Calculated properties

## intermetallic Ti12ZnGa3 (space group P4/mmm, no. 123)
r²SCAN results
electrons per atom (filled shells, Ti 3d): 3.0
band centre from the Fermi level (filled shells, Ti 3d): -1.26 eV
electrons per atom (filled shells, Zn 3d): 9.9
band centre from the Fermi level (filled shells, Zn 3d): -7.02 eV
electrons per atom (filled shells, Ga 4s): 1.2
band centre from the Fermi level (filled shells, Ga 4s): -7.05 eV